BEEF-vdW run on (001) MoRh2 surface (Pnma), 12.3 Å film finished: calculated bandgap energy = 0.0 eV; vs measured: bulk MoRh2 (ε, hexagonal, P63/mmc): band gap 0 eV (a metal, no gap)
SOGGA run on Ga8As7Sb (P3m1) finished: calculated energy of the lowest unoccupied state relative to the highest occupied state = 0.000 eV
PET-MAD-S 1.6 (machine-learned potential) run on (110) Ti5Mo surface (P-1), 5.3 Å film finished: specific surface energy = 2.4 J/m²
DFT-r2SCAN run on (100) InTeS surface (Cmcm), 7.8 Å film (remark: doubtful: it includes the strain energy of another functional's geometry) finished: specific surface energy = 0.6 J/m²